At the MS-PBEl level, CuPtS2 in Pmna shows a volume of 18.4 Å³ per atom.
At the SevenNet-0 (machine-learned potential) level, ordered InSb0.25P0.75 in Cm shows a volume of 28.8 Å³ per atom.
According to PET-MAD-S 1.6 (machine-learned potential), Cs3TaSe2Po2 in Fmm2 (remark: without LO-TO splitting) has a top optical phonon of 284 cm⁻¹.
At the HSE level, HgMg4S5 in I-4m2 shows a volume of 23.3 Å³ per atom.
At the PET-MAD-S 1.6 (machine-learned potential) level, IrSbTe in Pca21 shows a lowest optical phonon at the zone centre (negative if imaginary) of 86.61 cm⁻¹, a mean lattice thermal conductivity at 300 K of 17.07 W/(m K) and a mean lattice thermal conductivity at 300 K with a single isotope of each element of 17.55 W/(m K).
According to GGA-PBEsol, GaAl6Sb3As4 in C2/m has a lowest optical phonon at the zone centre (negative if imaginary) of 46.54 cm⁻¹.
According to GGA-PBEsol, PbNiO3 in R-3 has a shear modulus (Hill average) of 21.52 GPa, a Young's modulus (Hill average) of 52.74 GPa, an elastic constant C11 of 146.4 GPa, an elastic constant C12 of 50.75 GPa and an elastic constant C13 of 13.48 GPa.
According to r²SCAN, LiGaC in F-43m (remark: doubtful: two programs disagree under PBEsol) has an energy of formation of 0.01 eV per atom.